First-principles data

crystal, symmetry, system, method, volume [Å³ per atom]
VTa₂C₃, No. 164, -, PET-OMat-S (machine-learned potential), 11
zinc-blende BeSe, F-43m, -1.2% uniaxial strain along [110], SCAN, 17